Computed values

Ge, (001) facet, 8.6-Å-thick slab passivated with hydrogen; DFT (LDA); electron affinity χ: 3.69 eV
ordered WS<sub>1.5</sub>Se<sub>0.5</sub> in Pm, freestanding sheet, number of layers: 1; HSE06@PBE; ionisation energy: 5.71 eV
vanadium selenide VSe<sub>2</sub>, Nb<sub>V</sub> in a sheet, +1.5% in-plane biaxial strain, 25% Nb doping; DFT (PBEsol) (remark: not the ground state; doubtful); total magnetic moment per cell: 1.232 μB; largest single-site spin moment (m<sub>max</sub>): 0.408 μB
thallium arsenide TlAs in F-43m; DFT (PBE) (remark: doubtful); electronic density of states near the Fermi level (within about 0.2 eV): 0.086 states/eV per atom
Al<sub>3</sub>As<sub>2</sub>Sb in I-4m2, As<sub>Sb</sub><sup>×</sup>, vs. pure elements, 30 atoms/cell; DFT (r2SCAN); ΔE<sub>f</sub>: -0.86 eV
ordered In<sub>0.5</sub>Ga<sub>0.5</sub>Se in R3m, freestanding sheet, number of layers: 1; PBE+D3(BJ); E<sub>f</sub>: -0.43 eV atom⁻¹
titanium molybdenum telluride TiMoTe<sub>4</sub> in Pmn2<sub>1</sub>; rev-vdW-DF2; electronic density of states near the Fermi level (within about 0.4 eV): 0.654 states/eV per atom
AsSbSeTe<sub>2</sub> in C2, Br<sub>Se</sub> (next to 2 As and 4 Sb), 1/6 substitution; DFT (PBE); electronic density of states near the Fermi level (within about 0.4 eV): 0.483 states/eV per atom
glaserite-type K3NaSe2O8 in P-3m1, Te substituting for Se, 1 in 6; DFT (PBEsol); calculated largest spacing between adjacent energy levels near the Fermi level: 3.283 eV; calculated E<sub>LUMO</sub> − E<sub>HOMO</sub>: 3.283 eV
tin phosphide SnP<sub>3</sub> in R-3m, (10-11) facet, 16.3-Å-thick slab; PBE+D3; calculated bandgap energy: 0.00 eV
indium antimonide InSb, (110) facet, 6.9-Å-thick slab; WC; calculated E<sub>g</sub> (direct): 0.823 eV [expt.: bulk InSb (sphalerite, F-43m): band gap = 0.18 eV (at Γ)]
Ta2Mo2CN in I-4m2; SevenNet-l3i5 (machine-learned potential); lowest optical phonon frequency at Γ (imaginary shown as negative): 97.22 cm-1
Sn<sub>2</sub>Pb<sub>3</sub>Se<sub>4</sub>S in Cm; DFT (r2SCAN); volume: 28.4 A^3/atom
24H-CdI<sub>2</sub> in P3m1, freestanding sheet, 4L; optB88-vdW; CBM effective mass: 0.70 m_e
Ga2SeS in R3m; PBE0@PBE; calculated bandgap energy: 2.44 eV
TiSnS4 in Imma, (110) surface, 10.0 Å film; DFT (LDA); electron affinity χ: 5.47 eV
NiPtGeSi in Pmc2<sub>1</sub>, (010) facet, 11.8-Å-thick slab; MACE-MPA-0 (machine-learned potential); γ<sub>surf</sub>: 1.46 J/m^2
Sb2S3, sheet; DFT (r2SCAN); electron affinity χ: 4.67 eV
intermetallic Fe<sub>2</sub>CoPd in P4/mmm; PET-OMat-S (machine-learned potential); polycrystalline shear modulus in the Voigt-Reuss-Hill approximation: 58.60 GPa; isotropic Young's modulus in the Voigt–Reuss–Hill (VRH) scheme: 157.7 GPa; elastic stiffness coefficient c<sub>11</sub>: 229.1 GPa; elastic stiffness coefficient c<sub>12</sub>: 110.7 GPa; elastic stiffness coefficient c<sub>13</sub>: 158.5 GPa; elastic stiffness coefficient c<sub>33</sub>: 232.0 GPa
CuPt-ordered In2PAs in R3m, (11-20) surface, 8.5 Å film; DFT (PBE); ionisation energy: 5.12 eV
Si, (001) facet, 16.3-Å-thick slab passivated with hydrogen; PET-OMat-S (machine-learned potential); γ (relative to bulk and molecular H<sub>2</sub>): 0.384 J/m^2
B2 ScMg in Pm-3m, Pb<sub>Mg</sub>, 1/16 substitution; PET-MAD-S 1.6 (machine-learned potential); substitution energy E<sub>sub</sub>: -1.46 eV
HfSeTe in P3m1; DFT (r2SCAN) (remark: doubtful: it includes the strain energy of another functional's geometry); E<sub>f</sub>: -1.25 eV atom⁻¹
tungsten vanadium nitride WVN<sub>2</sub> in P6<sub>3</sub>/mmc, Va<sub>W</sub><sup>×</sup>, vs. pure elements, 32 atoms/cell; SevenNet-l3i5 (machine-learned potential); ΔE<sub>f</sub>: 1.44 eV